First-principles data

initially bare Cu(111), after adsorbing 13.7 N per nm², 0.66 nm² cell; r2SCAN+rVV10 (remark: a rebuilt layer, which a real surface needn't reach; from a provisional projection); initial mean ICOHP of intact Cu–Cu backbonds, surface Cu later bonded to 2 added N -0.84 eV; final-state average ICOHP of the unbroken back bonds to Cu of surface Cu atoms having 2 added N neighbors -0.50 eV